DFT results

- paratellurite (TeO2), Na incorporated on the Te sublattice (NaTe): DD-RSH-CAM nearest-neighbour Na–O distance, charge state +1 2.23 angstrom, off-center distance of the Na dopant, charge state +1 0.29 angstrom, nearest-neighbour Na–O distance, charge state -1 2.23 angstrom, off-center distance of the Na dopant, charge state -1 0.18 angstrom, nearest-neighbour Na–O distance, charge state -3 2.20 angstrom, off-center distance of the Na dopant, charge state -3 0.19 angstrom